Task: estimate the hybrid DFT (HSE06) result for SrGaIrO6 [P312].
Answer: calculated band gap 0.80 eV

Task: estimate the r²SCAN+rVV10 result for antiperovskite Rb3AuO [Pm-3m].
Answer: Bader volume averaged over Rb sites 29.3 Å³, Bader volume averaged over Au sites 53.7 Å³ and Bader volume averaged over O sites 20.4 Å³

Task: estimate the DFT (r2SCAN) result for Cu3Ag [P21/m].
Answer: ΔE<sub>f</sub> 0.09 eV atom⁻¹

Task: estimate the DFT (r2SCAN) result for K<sub>3</sub>ZnH<sub>5</sub> [I4/mcm].
Answer: avg. Bader charge (K) 0.80 e, avg. Bader charge (Zn) 0.58 e and avg. Bader charge (H) -0.60 e